crystal  space group  theory  result
TlSeS2  P1  r2SCAN+rVV10  average partial charge on thallium by Bader partitioning 0.61 e; average partial charge on selenium by Bader partitioning -0.07 e; average partial charge on sulfur by Bader partitioning -0.27 e
intermetallic Pt4Cu3  C2/m  DFT-r2SCAN  average partial charge on platinum by Bader partitioning -0.26 e; average partial charge on copper by Bader partitioning 0.35 e